First-principles data

According to GGA-PBE, the I_S defect (next to 2 Hf and 1 Te) in a sheet of ordered HfTe1.5S1.5 (site fraction 1/12) has an a-axis length of 3.750 Å, a unit-cell parameter b of 5.757 Å, a distance between the outermost atomic planes of 7.114 Å, an average distance from the dopant site to its 3 nearest neighbors of 3.103 Å and a change in the in-plane area per atom of 5.189 %. At the PBE+D3(BJ) level, WSSe (P-3m1) (biaxially strained by +1.5% in the ordered crystal's own (0001) plane) shows an a-axis length of 3.264 Å and a lattice parameter c of 12.41 Å.